wurtzite AlN, substitutional Os on the Al site (OsAl), total spin moment of 1 μB in the 0 charge state and 2 μB in the -1 charge state; HSE06; generalised configuration coordinate offset ΔQ between the 0 and -1 charge states: 1.31 amu^½ Å; largest atom displacement on changing charge state, 0/-1: 0.12 angstrom
the reaction IrF3* → IrF2* + F* on Ir(100); harmonic transition-state theory on r²SCAN+rVV10//rev-vdW-DF2 (remark: the same calculation in rev-vdW-DF2 missed its lab check on barriers; further bonds break past the saddle); log₁₀ of the forward rate constant kf (s⁻¹) at 200 °C: 8.6; log₁₀ of the forward rate constant kf (s⁻¹) at 300 °C: 9.5; log₁₀ of the forward rate constant kf (s⁻¹) at 400 °C: 10.1; 300 °C reverse rate constant per site at unit coverages, log10(k/s⁻¹): 4.7
amorphous In-Ga-Zn oxide (In:Ga:Zn = 2:3:1), In atom (bonded to 6 O at 2.10 to 2.59 Å), defect-free, quenched sample 3; r2SCAN (remark: such values missed their lab check, which had only other elements; a learned potential made the glass); ¹¹⁵In nuclear quadrupole coupling constant (C_Q): -196 MHz; quadrupolar asymmetry: 0.15
non-crystalline In–Ga–Zn oxide with [In]:[Ga]:[Zn] = 5:1:6, O atom (bonded to 1 Ga and 2 Zn; 3.33 Å from the defect) at interstitial H (charge +1; as a hydroxyl; nearest metals In at 2.5 Å, In at 2.6 Å, In at 2.7 Å, Ga at 2.7 Å and Zn at 3.0 Å); LAK on r²SCAN geometries (remark: such values missed their lab check; a learned potential made the glass); ¹⁷O quadrupolar coupling constant C_Q: 4.91 MHz
the reaction Ru(cymene)(tmm)* → Ru(cyclo[C(C(CH3)2)CHCHC(CH3)CHCH])(tmm)* + H* on Ru(0001) precovered with 5.0 O per nm², 1.59 nm² cell, cymene: p-cymene, tmm: trimethylenemethane; RPBE//rev-vdW-DF2; change in apparent activation energy relative to the clean surface, both measured from the gas phase: 0.74 eV
α-In₂Se₃-type In₂S₃ bilayer with AcBbA BcCaB stacking and the fourfold-coordinated cations of both layers next to the interface, under +4% biaxial strain, stacking listed bottom to top, anions in uppercase; r²SCAN+rVV10 (remark: not checked against measurements); vertical separation between the closest atomic planes of neighboring layers: 2.931 angstrom; ΔV (top vacuum − bottom vacuum): 67.9 mV; rigid-layer shear mode frequency: 17.4 1/cm; interlayer breathing frequency ωLB in the rigid-layer model: 26.5 1/cm; ΔV (electrostatic potential averaged over atomic sites, top layer − bottom layer): 66.6 mV; electron transfer from the bottom layer to the top layer: -0.84 ×10¹² cm⁻²
slab model of the monoclinic HfO₂ (011) surface (P21/c, free-standing, 8 cation layers), each face with 3 extra O in peroxide form per 37 Å² surface cell; r²SCAN on r²SCAN+rVV10 geometries (remark: not checked against measurements); magnitude of the vacuum-level offset between the two faces: 0.01 eV
glassy MgSiO₃, one He atom; r²SCAN+rVV10 (remark: not checked against measurements; a learned potential made the glass); median permeation barrier over 5 cells (highest point on the lowest-barrier path through the glass, relative to the free gas): 0.99 eV; E_top − E_gas for permeation, ZPE included (highest point of the easiest path through the glass above the free-gas level, 5-cell median): 1.06 eV; median diffusion activation energy ED (5 cells, maximum along the most favourable pathway through the glass, measured from the most stable site): 0.96 eV; diffusion barrier including zero-point energy, from the lowest-energy site to the top of the easiest path through the glass (median over 5 cells): 1.00 eV